Calculated properties

Formula & Symmetry & Case & Theory & Debye temperature from elastic wave velocities [K] \\
\hline
VIr3 & I4/mmm & - & HSE06 & 468.9 \\
V2Al & I4/mmm & - & HSEsol & 632.9 \\
Sn2NiF6 & P-3 & FM & rVV10 & 280.1 \\
Ga2SSeTe & Cm & - & HSE06 & 221.2 \\